InGaAlN3 (Cm), (010) surface, 14.7 Å film by LDA → electron affinity 4.1 eV